First-principles data

Task: estimate the r2SCAN meta-GGA result for Ba₃Au₂ [P4/mbm, #127].
Answer: calculated density 7.22 g cm⁻³, energy above the lowest-energy combination of other phases 17 meV/atom, atomisation energy per atom 3.23 eV per atom and N(EF) 0.51 per eV per atom

Task: estimate the DFT (PBEsol) result for Na2AuSn3 [P63/mmc].
Answer: calculated density 6.58 g cm⁻³ and N(EF) 0.21 per eV per atom

Task: estimate the DFT (PBEsol) result for NaScIrH₆ [F4̄3m, #216].
Answer: calculated density 5.68 g cm⁻³ and N(EF) 0.22 per eV per atom

Task: estimate the r2SCAN meta-GGA result for ThVB₄ [Cmmm, #65].
Answer: calculated density 8.19 g cm⁻³, atomisation energy per atom 6.61 eV per atom and N(EF) 0.09 per eV per atom

Q: What does r²SCAN+rVV10 give for NaNbTe₂ [P6₃/mmc, #194]?
A: The calculated density is 6.15 g cm⁻³, the energy above the lowest-energy combination of other phases is -1 meV/atom and the atomisation energy per atom is 3.99 eV per atom.

Q: What does r²SCAN+rVV10 give for LiVMo3O12 [R3]?
A: The calculated density is 4.52 g cm⁻³ and the atomisation energy per atom is 5.65 eV per atom.

Task: estimate the r2SCAN meta-GGA result for SrCaSi [Pnma].
Answer: calculated density 2.85 g cm⁻³, energy above the lowest-energy combination of other phases -19 meV/atom and atomisation energy per atom 3.40 eV per atom

Task: estimate the r2SCAN meta-GGA result for strontium mononitride [C2/m, #12].
Answer: calculated density 3.95 g cm⁻³, energy above the lowest-energy combination of other phases -29 meV/atom and atomisation energy per atom 3.97 eV per atom

Task: estimate the r2SCAN meta-GGA result for A15 Ti₃Ir.
Answer: calculated density 8.90 g cm⁻³, energy above the lowest-energy combination of other phases -29 meV/atom, atomisation energy per atom 5.91 eV per atom and N(EF) 0.94 per eV per atom

Q: What does r2SCAN meta-GGA give for Sr5Tl3 [I4/mcm]?
A: The calculated density is 5.55 g cm⁻³ and the N(EF) is 0.91 per eV per atom.

Task: estimate the r2SCAN meta-GGA result for C16 Zr₂Ni [I4/mcm, #140].
Answer: calculated density 7.29 g cm⁻³, energy above the lowest-energy combination of other phases -1 meV/atom, atomisation energy per atom 5.65 eV per atom and N(EF) 0.94 per eV per atom
When it is measured, the density is 7.234 g/cm³ (single crystal, 293 K).

Task: estimate the r²SCAN+rVV10 result for CsLa₂CuSe₄ [Cmcm, #63].
Answer: calculated density 5.48 g cm⁻³, energy above the lowest-energy combination of other phases -13 meV/atom and atomisation energy per atom 4.86 eV per atom